{"formula": "amorphous SiO₂ film surface with an areal OH density of 4.1/nm²", "case": "(ethylcyclopentadienyl)(pyrrolyl)ruthenium adsorbed, 1.45 nm² of surface per supercell", "xc": "r²SCAN+rVV10", "remark": "one patch of a glass that a learned potential made; the slab has a lower form", "Δμz of the cell on adsorption, with z along the outward normal and positive meaning positive end outward [e Å]": 0.29, "ΔE_ZPE of adsorption [eV]": 0.03, "entropy change upon adsorption within the harmonic approximation, T = 250 °C, p = 1 bar [J/(mol K)]": -207}
{"formula": "gas-phase electron-impact dissociative ionization Ru(allyl) + e⁻ → allyl⁺ + Ru + 2e⁻", "xc": "PBE0-D3(BJ)//ωB97X-D3(BJ)", "remark": "not checked against measurements; an atom's spin-orbit lowering may be too small", "thermochemical onset at 0 K [eV]": 10.79}
{"formula": "isolated slab with 8 metal-atom layers built from bulk ferroelectric Pca21 HfO₂ in the (101) orientation", "case": "polar c axis, -3% in-plane biaxial strain, unpassivated, face labels refer to the polarization before relaxation", "xc": "one-shot HSE06 on r²SCAN+rVV10 orbitals and geometries", "remark": "not checked against measurements", "energy of the equally strained parent crystal relative to the unstrained bulk monoclinic (P21/c) phase [meV per cation]": 159.9}
{"formula": "the gas-phase reaction MnCp(CO)2(thf) → MnCp(CO)(thf) + CO", "case": "thf: tetrahydrofuran", "xc": "PBE0-D3(BJ)", "remark": "this method missed its lab check; a ground state's spin is unsure", "bond dissociation enthalpy, ΔH_298 [kJ/mol]": 133.9, "ΔS of reaction at T = 298 K and p = 1 bar [J/(mol K)]": 217}